First-principles data

[DFT (r2SCAN)] barium strontium indium oxide BaSr2In6O12 (space group P-6, #174): density of states effective mass for electrons = 0.27 m0, Nc at 300 K = 3.5e+18 cm^-3, CB1–CB2 separation = 1.11 eV, valence-band hole effective mass = 5.0 m0, hole density-of-states effective mass = 16 m0, effective DOS Nv (T = 300 K) = 1.6e+21 cm^-3